compound, space group, system, functional, integrated spin magnetization in the atom's Voronoi volume [electrons]
diamond cubic Si, Fd-3m, "Ta on Si's site, charge 0, spin 1/2, about D2d symmetry, nucleus: Si with 4 Si at 2.36 Å, 6.66 Å from the atom with the most spin, mean of 8 alike", DD-PBE0 on HSE06 geometries, 0.000